{"formula": "bare RuAl(110)", "case": "ordered monolayer of the amine C8H19N (R-NH2 → RNH2*, R = octyl), 3.19 molecules per nm², 2 per cell", "xc": "BEEF-vdW on rev-vdW-DF2 geometries", "remark": "this kind of calculation missed its lab check; r2SCAN+rVV10's magnetism here may be an artefact; such changes were mostly too negative", "WF shift vs. uncoated substrate [eV]": -2.26}
{"formula": "Ta(110) (clean surface)", "case": "ordered monolayer of the thiol C11H22S (R-SH → RS* + ½ H2, R = undec-10-enyl), surface density 4.35 molecules per nm², 1 in each cell", "xc": "optB88-vdW on rev-vdW-DF2 geometries", "remark": "this kind of calculation missed its lab check; such changes were mostly too negative; noisy by about 0.05 eV", "WF shift vs. uncoated substrate [eV]": -2.04}
{"formula": "bare tetragonal SrTiO3(001), TiO2-ended", "case": "ordered monolayer of the phosphonic acid C4H11O3P (R-PO(OH)2 → RPO3H* + H*, R = butyl, H* on a surface anion), surface density 3.3 molecules per nm², 1 in each cell", "xc": "r2SCAN+rVV10 on rev-vdW-DF2 geometries", "remark": "this kind of calculation missed its lab check; such changes were mostly too negative", "coating-induced vacuum level shift without band bending [eV]": -0.82}
{"formula": "Ag(111) (clean surface)", "case": "ordered monolayer of the amine C12H27N (R-NH2 → RNH2*, R = dodecyl), surface density 5.56 molecules per nm², 2 in each cell", "xc": "rev-vdW-DF2", "remark": "this kind of calculation missed its lab check; such changes were mostly too negative; not every molecule is bonded to the surface", "WF shift vs. uncoated substrate [eV]": -1.77}
{"formula": "bare GeO2(110) in the rutile structure", "case": "ordered monolayer of the carboxylic acid C9H18O2 (R-COOH → RCOO* + H*, R = octyl, H* on a surface anion), surface density 4.2 molecules per nm², 3 in each cell", "xc": "r2SCAN+rVV10 on rev-vdW-DF2 geometries", "remark": "this kind of calculation missed its lab check; sensitive to the slab's thickness; such changes were mostly too negative; protons moved, so the layer isn't quite the equation's product", "coating-induced vacuum level shift without band bending [eV]": -2.55}
{"formula": "adsorbate-free β-phase Ga2O3(010)", "case": "ordered monolayer of the sulfonic acid C12H26O3S (R-SO3H → RSO3* + H*, R = dodecyl, H* on a surface anion), surface density 1.46 molecules per nm², 1 in each cell", "xc": "optB88-vdW on rev-vdW-DF2 geometries", "remark": "this kind of calculation missed its lab check; such changes were mostly too negative", "coating-induced vacuum level shift without band bending [eV]": -0.66}
{"formula": "bare rutile TiO2(110)", "case": "ordered monolayer of the thiol C11H22S (R-SH → RS* + H*, R = undec-10-enyl, H* on a surface anion), 5.23 molecules per nm², 2 per cell", "xc": "optB88-vdW on rev-vdW-DF2 geometries", "remark": "this kind of calculation missed its lab check; sensitive to the slab's thickness; such changes were mostly too negative; not every molecule is bonded to the surface; protons moved, so the layer isn't quite the equation's product", "coating-induced vacuum level shift without band bending [eV]": -0.60}
{"formula": "hydroxylated α-phase Al2O3 (1-102) bearing 4.1/nm² terminal OH and 4.1/nm² bridging OH", "case": "ordered monolayer of the silanetriol C4H12O3Si (O-H* + R-Si(OH)3 → O-Si(OH)2R* + H2O, R = butyl), surface density 4.11 molecules per nm², 1 in each cell", "xc": "BEEF-vdW on rev-vdW-DF2 geometries", "remark": "this kind of calculation missed its lab check; such changes were mostly too negative; the silanes aren't cross-linked", "coating-induced vacuum level shift without band bending [eV]": -0.06}
{"formula": "bare Pt(111)", "case": "ordered monolayer of the amine C4H11N (R-NH2 → RNH2*, R = butyl), 3.75 molecules per nm², 1 per cell", "xc": "optB88-vdW on rev-vdW-DF2 geometries", "remark": "this kind of calculation missed its lab check; such changes were mostly too negative; noisy by about 0.05 eV", "WF shift vs. uncoated substrate [eV]": -3.15}
{"formula": "clean NiAl(110)", "case": "ordered monolayer of the alkyne C10H18 (R-C≡CH → RCC* + ½ H2, R = octyl), surface density 3.46 molecules per nm², 2 in each cell", "xc": "rev-vdW-DF2", "remark": "this kind of calculation missed its lab check; such changes were mostly too negative", "WF shift vs. uncoated substrate [eV]": -1.39}
{"formula": "clean GaN(10-10)", "case": "ordered monolayer of the thiol C6H5F9S (R-SH → RS* + H*, R = 1H,1H,2H,2H-perfluorohexyl, H* on a surface anion), surface density 2.03 molecules per nm², 1 in each cell", "xc": "rev-vdW-DF2", "remark": "this kind of calculation missed its lab check; such changes were mostly too negative", "coating-induced vacuum level shift without band bending [eV]": 0.62}
{"formula": "Al(111) (clean surface)", "case": "ordered monolayer of the phosphonic acid C7H9O3P (R-PO(OH)2 → RPO3H* + ½ H2, R = benzyl), surface density 4.15 molecules per nm², 2 in each cell", "xc": "rev-vdW-DF2", "remark": "this kind of calculation missed its lab check; such changes were mostly too negative; a thicker slab binds a little more weakly", "WF shift vs. uncoated substrate [eV]": -1.61}